Simulation summary

Calculations on the reaction N2H4* → NH2NH* + H* on Rh(211) precovered with 1.7 hfac per nm² (1.78 nm² cell, hfac: hexafluoroacetylacetonate) with harmonic transition-state theory on optB88-vdW//rev-vdW-DF2 (remark: the same calculation in rev-vdW-DF2 missed its lab check on clean surfaces' barriers; the layer rearranges into a higher form than its reference, and a lower one may exist; the layer has a lower arrangement that the search missed; the barrier may be too high, as the path starts above the reactants' lowest state; the search may have missed a lower arrangement of the layer) yield a log10 of the forward rate constant in s⁻¹ (200 °C) of 0.8, a log10 of the forward rate constant in s⁻¹ (300 °C) of 3.0, a log10 of the forward rate constant in s⁻¹ (400 °C) of 4.6 and a log10 of the backward rate constant in s⁻¹ (300 °C, per site at unit coverages) of 3.2.